Calculated properties

We ran r2SCAN on ZrSn3O8 (Immm) and found that its calculated density is 6.46 g/cm³, its decomposition energy (negative if stable) is 37 meV/atom and its energy of cohesion is 5.48 eV per atom.